Computed values

Crystal & Space group & System & Method & Result \\
\hline
(100) palladium monosilicide surface & #62 & MnP-type structure, axes b < a < c, 16.7 Å slab, a corrugated cut whose sides interlock by 0.03 Å, with Pd outermost on both sides, reconstructed in a cell of 6.13 × 6.91 Å, for the Si atom 0.44 Å below the outermost atom & r2SCAN & net Bader charge 0.26 e; minimum Si-Si distance 2.437 Å \\
(210) magnesia surface & #225 & 15.9 Å slab model cleaved along a stepped path, 4.20 Å by 9.38 Å cell, Mg atom 0.95 Å deeper than the atom nearest the vacuum & r2SCAN & net Bader charge 1.67 e; minimum Mg-O distance 2.019 Å \\